Compound & Symmetry & Case & Theory & Remark & Result \\
\hline
As-doped ZnTe (F-43m, 2.8×10²⁰ cm⁻³, 1.56% of Te sites substituted) & - & non-SOC calculation, ordered array of charge-neutral dopants, undoped r2SCAN+rVV10 cell parameters & LAK on r²SCAN geometries & not checked against measurements & depth of the Fermi level below the VBM 0.098 eV; depth of the Fermi level below the CBM 2.192 eV \\
monoclinic HfO2 & P21/c & Ti on Hf's site next to interstitial O, charge -1, spin 1/2, about C1 symmetry, nucleus: Hf with 8 O at 2.06 to 2.31 Å, 2.18 Å from the atom with the most spin & HSE06 & this charge is never the stable one; the isotropic part lacks core polarization & isotropic hyperfine coupling constant of ¹⁷⁷Hf -20.6 MHz; axial part (A∥ − A$_{iso}$)/2 of the ¹⁷⁷Hf hyperfine tensor -0.72 MHz \\
Ga3≡N• dangling bond near the Si$_3$N$_4$/polar GaN interfaces & - & 1.0 Å into the GaN from interface 2, the N face, (000-1), of GaN against Si3N4, total charge 0, reaction: N• + H2 → N-H + H & RPBE & one path at one site in one model; not checked against measurements & total-energy change from separated reactants to separated products 0.82 eV \\
amorphous In-Ga-O with In:Ga = 2:1 & - & O atom (neighbours In at 2.02 Å (which has 4 O), In at 2.09 Å (5 O), In at 2.12 Å (4 O); 3.28 Å from the defect) at interstitial H (charge -1; as H on metal; nearest metals In at 1.8 Å, In at 2.0 Å, Ga at 2.7 Å, In at 3.5 Å and In at 3.6 Å) & r2SCAN & such values missed their lab check; a learned potential made the glass; usually not the lowest form at this charge; includes a lasting rearrangement of the glass & ¹⁷O QCC (C_Q) 6.06 MHz; η (EFG) 0.40 \\
gaseous AlMe2(CH2Ph) & - & name: (benzyl)dimethylaluminium & binary-encounter-Bethe (BEB) theory on G0W0 levels//ωB97X-D3(BJ) & not checked against measurements & electron-impact total ionization cross section (TICS) at 10 eV 0.522 Å²; electron-impact total ionization cross section (TICS) at 12 eV 1.77 Å²; electron-impact total ionization cross section (TICS) at 15 eV 4.88 Å²; electron-impact total ionization cross section (TICS) at 20 eV 11.1 Å²; electron-impact total ionization cross section (TICS) at 30 eV 19.7 Å²; electron-impact total ionization cross section (TICS) at 50 eV 26.1 Å² \\
the reaction Hf(N(CH3)2)4(NH3)* → Hf(HN(CH3)2)(N(CH3)2)3(NH2)* on Hf/N-terminated HfN(100) & - & - & optB88-vdW//rev-vdW-DF2 & this method puts whole depositions too far uphill & reaction energy at infinite separation of the adsorbed species -1.08 eV \\
bond cleavage in HCOOH* yielding HCOO* and H* on the (10$\bar{1}$5) facet of Ru after preadsorption of 1.8 C5H4Et per nm² & - & supercell area of 1.69 nm² & harmonic transition-state theory on RPBE//rev-vdW-DF2 & an adsorbed state may be short-lived & log10(k$_f$/s⁻¹) at 200 °C 11.1; log10(k$_f$/s⁻¹) at 300 °C 11.6; log10(k$_f$/s⁻¹) at 400 °C 11.9 \\
Pt(111)/wz-Al$_{0.67}$Sc$_{0.33}$N(0001)/Pt(111) heterostructure under short-circuit conditions & - & 8 cation planes thick, ordered alloy with zigzag chains of the rarer cation, fcc Pt strained to fit the film, abrupt single-domain model, with 1 N removed and 1 O added for each outermost cation at its top interface, at the top electrode & spin-polarized r²SCAN+rVV10 on geometries relaxed without spin & the same calculation in r2SCAN+rVV10 missed its lab check; a band edge is near the Fermi level in r2SCAN+rVV10, so carriers may spill into the film; includes any change in the interface's bonding & change in electron barrier height on polarisation reversal (pointing away from the electrode minus towards it) 1.89 eV \\
clean (111) surface of platinum & - & surface Pt atom (bonded to 2 H and 9 Pt; 0.1 Å above the adsorbate-free surface's top heavy atom; one of 2 alike) beside reacted SiH3(NiPr2) (split into C6H14NSi (on Pt) and 3 × H (on Pt)), θ = 0.94 nm⁻² & r²SCAN+rVV10 & other products may be lower & shortest Pt–H bond length 1.85 Å; maximum Pt–H bond length 1.86 Å; smallest bond length d(Pt–Pt) 2.75 Å; maximum Pt–Pt bond length 2.89 Å \\
gaseous Cu(Me-amd)2 & - & name: bis(N,N'-dimethylacetamidinato)copper & PBE0-D3(BJ)//ωB97X-D3(BJ) & not checked against measurements; the double hybrid and the other functionals disagree & adiabatic EA with rearrangement of the anion 1.70 eV \\
hexagonal lanthanum oxide & - & defect pair of a substitutional Hf impurity at the La site and a substitutional Sr impurity at the La site ($\mathrm{Hf_{La}}$–$\mathrm{Sr_{La}}$), charge -2, on the O site with 4 La at 2.37 to 2.45 Å, atom: O with 1 Hf at 2.16 Å, 3 La at 2.59 to 2.79 Å and 1 Sr at 2.88 Å, 2.2 Å from the defect & HSE06 ΔSCF on r²SCAN geometries & such values missed their lab check & O 1s BE shift referenced to the same crystallographic site in the pristine host 0.23 eV; O 1s core-level binding energy shift relative to the average over O sites in the perfect crystal -0.03 eV \\
bond scission of adsorbed CO$_2$ that gives CO* and O* on rhodium (100) & - & - & harmonic transition-state theory on rev-vdW-DF2 & this method missed its lab check on barriers & log10(k$_f$/s⁻¹) at 200 °C 10.8; log10(k$_f$/s⁻¹) at 300 °C 11.3; log10(k$_f$/s⁻¹) at 400 °C 11.6; log10 of the reverse reaction rate per site in s⁻¹ at unit coverages and 300 °C 3.9; log10 of the reactive uptake coefficient per gas-surface collision at T = 300 °C -1.4 \\
α-Al$_2$O$_3$(0001) (hydroxylated, bridging OH: 15.3 nm⁻²) & - & band of the bend of OH bonded to two Al (the 3rd highest in wavenumber of 4 such; one mode per cell) at the reacting site after the step O-SiMe3* + AlMe3 → O-AlMe2* + SiMe4 (earlier: SiMe3(NMe2) binds at O-H and loses NMe2 as HNMe2), 1.4 nm² surface cell & PBEsol & not checked against measurements; the product may have lower forms; less sure, as it couples to atoms that were held & absolute IR intensity A per cell (E-field perpendicular to the surface) 17 km/mol \\
one Mg adatom at the A step of Ti(0001), the step with a square microfacet & - & - & transition-state theory on PBEsol & the same calculation in r2SCAN+rVV10 missed its lab check on barriers; the prefactor is assumed, and may be tenfold off & push-out rate per path for descending the step at 25 °C 0.00017 s⁻¹; push-out rate per path for descending the step at 100 °C 0.32 s⁻¹; push-out rate per path for descending the step at 250 °C 1700 s⁻¹; push-out rate per path for descending the step at 400 °C 200000 s⁻¹ \\
adsorbed Si atom on Pd-terminated Pd$_2$Si(11$\bar{2}$0) (Fe$_2$P type) & - & most stable termination, unreconstructed & RPBE + transition-state theory with r²SCAN vibrations & the same calculation in r2SCAN missed its lab check on pure metals' adatoms; the vibrations may not be converged with the k-points; a lower path may exist; no saddle was resolved above the path's highest minimum; the saddle point is unconfirmed; this ideal face wouldn't be stable in equilibrium; the crystal distorts easily, so it may depend on the cell; may be far off, as the crystal is nearly unstable; an unusually large prefactor, for which the harmonic approximation is untested & log10[D$_d$ (cm²/s)] along [001] at T = 300 °C -6.6; log10 of the surface-layer thickness–diffusivity product for mass transport (δD, cm^3 s^-1), 100 °C, along [001], at exact stoichiometry -27.9; log10 of the surface-layer thickness–diffusivity product for mass transport (δD, cm^3 s^-1), 300 °C, along [001], at exact stoichiometry -22.7; log10 of the surface-layer thickness–diffusivity product for mass transport (δD, cm^3 s^-1), 400 °C, along [001], at exact stoichiometry -21.3 \\
wurtzite GaN with 16.7% Ca and 16.7% Si on the cation sublattice & - & (0001) thin film under 0% biaxial strain, one quasirandom Ga$_{32}$Ca$_8$Si$_8$N$_{48}$ supercell & LDA & not checked against measurements & static dielectric constant in the c-plane, strain-clamped 10.90; ε$_{zz}$ (static, z ∥ c) at constant strain 12.00 \\
2H-MoTe2 (P63/mmc) with S on 2.08% of the Te sites (5.4×10²⁰ cm⁻³) & - & bulk layered crystal, periodic array of neutral dopants, at the undoped r2SCAN+rVV10 lattice, no spin-orbit coupling & TASK on r²SCAN+rVV10 geometries & not checked against measurements & energy of the K conduction-band valley above the conduction-band minimum (undoped host) 0.027 eV; change in the K-point conduction valley energy measured from the band edge due to doping -0.021 eV; depth of the K valence valley below the VBM, undoped host 0.038 eV; doping-induced change in the energy separation between the valence band maximum and the valence valley at K 0.034 eV \\
bilayer of α-In2Se3-type Al2Te3 (fourfold side up) on α-In2Se3-type Al2Te3 (fourfold side down) midway between AbBcA BaCcB and AbBcA CbAaC stacking & - & stacking listed bottom to top, anions in uppercase & LDA & not checked against measurements & stacking energy ΔE$_{stack}$ relative to the AbBcA BaCcB registry 22.61 meV per unit cell; interlayer spacing d (between the facing atomic planes) 3.405 Å \\
α-quartz SiO2 & P3221 & Sn on Si's site next to Sn on Si's site, charge -1, spin 1/2, about C1 symmetry, nucleus: O with 1 Si at 1.59 Å and 1 Sn at 1.95 Å, 3.35 Å from the atom with the most spin & HSE06 & a lower, rearranged state exists & Fermi contact hyperfine coupling a$_{iso}$ of ¹⁷O -19.7 MHz; anisotropic ¹⁷O hyperfine coupling constant b (A∥ = a + 2b) -4.27 MHz; ¹⁷O quadrupole coupling constant -5.02 MHz; quadrupole asymmetry parameter 0.62; spin-up minus spin-down electron count in the atom's Voronoi cell 0.026 electrons; net s-electron spin within the atom's projector augmented-wave sphere 0.002 electrons \\
4H-silicon carbide & P6$_3$mc & defect pair of a substitutional vanadium impurity at the Si site and a Si vacancy, 4H polytype, charge -2, spin 1/2, on the hexagonal site of Si and the quasi-cubic site of Si, about C1 symmetry, nucleus: C with 3 Si at 1.82 to 1.83 Å, with the most spin & r²SCAN on HSE06 geometries & the ground state is unsure; in a test radical the isotropic part was over 25% off the all-electron value & isotropic ¹³C hyperfine coupling constant 155 MHz; anisotropic ¹³C HFC A$_{aniso}$ (A∥ = A$_{iso}$ + 2A_aniso) 54.3 MHz \\
a free-standing (100) film of 6 cation layers cut from polar orthorhombic (Pca21) ZrO2 & - & polar axis c, 1×2 cell, bare, doped with 2 Nd for Zr and 1 O vacancy per 51 Å² cell, dopants in the second cation layer & one-shot HSE06 on r²SCAN+rVV10 orbitals and geometries & not checked against measurements; the k-mesh can miss a band edge; 4f levels left out & IE (dopant-side face) 7.67 eV; VBM depth below the far-side vacuum level 8.34 eV; E$_{EA}$ at the dopant-side face 2.92 eV; surface electron affinity on the side of the slab furthest from the dopant atoms 3.59 eV; calculated bandgap energy (counting any surface states) 4.75 eV \\
amorphous Ga-Zn oxide (Ga:Zn = 2:1) & - & Ga atom (bonded to 4 O at 1.83 to 1.86 Å), defect-free, quenched sample 8 & LAK on r²SCAN geometries & such values missed their lab check; a learned potential made the glass & C_Q(⁷¹Ga) 10.2 MHz \\
V_In near the In$_{0.5}$Ga$_{0.5}$As/InP(001) interface, with the In$_{0.5}$Ga$_{0.5}$As pseudomorphic & - & distance into InP from interface 1: 0.8 Å, first coordination shell of 2 As and 2 P & HISS & one site in one model; a metastable level in HSE06; a broken-symmetry spin state; the same calculation in HSE06 missed its lab check & E$_t$ − E$_v$ (-1/-2), In$_{0.5}$Ga$_{0.5}$As 0.47 eV \\
a shorted capacitor of polar (Pca21) Hf0.5Zr0.5O2 (001) between Zr-ended ZrB2(0001) electrodes & - & 8 cation planes thick, ordered alloy, AlB2-type ZrB2 strained to fit the film, abrupt single-domain model, polarization counted from cubic fluorite & RPBE on r²SCAN+rVV10 geometries & the same calculation in HSE06 missed its lab check; the film became distorted at an interface & Φ$_n$ (P pointing away from the interface) 0.91 eV; electron Schottky barrier height with polarization pointing toward the interface 0.25 eV \\
ruthenium dioxide (RuO$_2$) & P4$_2$/mnm & rutile type, shear system (110)[001], other stress components held at zero & r2SCAN & run without spin, though a magnetic state lies lower at the highest stress; past the first instability in r2SCAN & d$_{min}$(Ru–O) at peak stress (neighbor pairs of the unstrained lattice) 1.86 Å; maximum Ru–O bond length at peak stress (bonds as defined in the unstrained crystal) 2.11 Å \\
gallium nitride (GaN) & - & defect pair of a substitutional Fe impurity at the Ga site and a substitutional Li impurity at the Ga site ($\mathrm{Fe_{Ga}}$–$\mathrm{Li_{Ga}}$), q = -1, S = 3, approx. Cs point group & PBEsol on HSE06 geometries & a state with opposed spins is lower; not HSE06's ground state; not a gapped ground state in this method & sum of Fe atomic spin populations 3.81 electrons; sum of Ga atomic spin populations 0.18 electrons; sum of Li atomic spin populations 0.04 electrons; sum of N atomic spin populations 1.98 electrons \\
silicon (Si) & - & defect pair of substitutional Pt and substitutional Se ($\mathrm{Pt_{Si}}$–$\mathrm{Se_{Si}}$), charge 0, spin 1, about C3v symmetry, nucleus: Si with 4 Si at 2.35 to 2.36 Å, 6.0 Å from the atom with the most spin, mean of 3 alike & HSE06 & the ground state is unsure; sensitive to the k-mesh & spin-up minus spin-down electron count in the atom's Voronoi cell 0.012 electrons; net s-electron spin within the atom's projector augmented-wave sphere 0.001 electrons; spin-up minus spin-down p occupation in the atom's PAW sphere 0.005 electrons \\
Ti-site Fe dopant–oxygen vacancy complex at the 180° (100) domain wall in tetragonal BaTiO$_3$ & - & a, b of SrTiO$_3$, q = +1, defect at (0.5, 0.5, 0.5)/(0, 0.5, 0.5) of the non-polar parent cell, 65 Å² of wall plane per defect & LDA on r²SCAN+rVV10 geometries & not checked against measurements; uncorrected for its images' field, which can attract the wall & defect binding energy at the domain wall, where positive values favor binding 0.042 eV; abs(ΔE) between the two domains 0.002 eV \\
h-boron nitride & P6$_3$/mmc & defect pair of a N-on-B antisite defect and a B vacancy ($\mathrm{N_{B}}$–$\mathrm{V_{B}}$), at the measured lattice, charge -2, spin 1/2, about C1 symmetry, nucleus: B with 3 N at 1.42 to 1.52 Å, 2.55 Å from the atom with the most spin & HSE06 & in a test radical the isotropic part was over 25% off the all-electron value & isotropic ¹¹B hyperfine coupling constant 2.00 MHz; ¹¹B anisotropic hyperfine constant b (A∥ = a + 2b) -1.10 MHz \\
carbon (C) & Fd$\bar{3}$m & substitutional Ti ($\mathrm{Ti_{C}}$), net magnetization 0 μB (q = 0), 1 μB (q = -1) & HSE06 & - & (0/1-) charge transition level above the VBM 4.16 eV; (0/1-) charge transition level below the CBM 1.13 eV \\
amorphous 3:1:1 indium-gallium-zinc oxide & - & Zn atom (bonded to 3 O; to 4 O without the defect; 3.63 Å from the defect) at interstitial H (charge -1; as a hydroxyl; nearest metals Ga at 2.6 Å, Ga at 2.7 Å, In at 2.7 Å, In at 2.8 Å and In at 3.2 Å) & HSE06 on r²SCAN geometries & such values missed their lab check; a learned potential made the glass; metals trap two of the electrons, and in HSE06 such forms are almost never as stable as charge +1 & ⁶⁷Zn quadrupolar coupling constant C_Q 31.2 MHz \\
antiparallel bilayer of CdI2-type ZnCl2 on GaS in AbbA CbA stacking & - & stacking written from the bottom layer up, anion sites capitalized, lattice mismatch fully accommodated by strain & HSE06-D3(BJ) on r²SCAN+rVV10 geometries & not checked against measurements; sensitive to the layer spacing, which this method didn't relax & stacking energy relative to AbbA BaC -0.77 meV per unit cell \\